DFT results

At the r2SCAN+rVV10 level, perovskite CaTiO₃:Sn (5 Sn_Ti per 8 f.u.) (single quasi-random supercell, zero stress) (remark: not checked against measurements) shows an energy relative to 0.375 perovskite CaTiO3 + 0.625 perovskite CaSnO3 of 36.7 meV per formula unit.